Calculated properties

[PBE] Li16Nb2N8O (space group R-3), neutral point defect v_Li (next to 6 Li and 4 N), simulation box of 27 atoms: calculated E_LUMO − E_HOMO = 0.000 eV
[PET-MAD-S 1.6 (machine-learned potential)] TiNbSi2 (space group Immm), (100) surface, 7.1 Å film: specific surface energy = 1.90 J m-2
[MS2] α-Ta, (110) face, t_film = 13.9 Å (remark: doubtful: it includes the strain energy of another functional's geometry): specific surface energy = 2.67 J m-2 [expt.: Ta (bcc, Im-3m): mean surface energy 2.8 J/m²]
[LDA] 3C-SiC, (110) face, H-capped slab of thickness 4.6 Å: distance between the slab's top and bottom atomic planes, not counting H = 3.043 angstrom, shortest distance between non-H atoms = 1.859 angstrom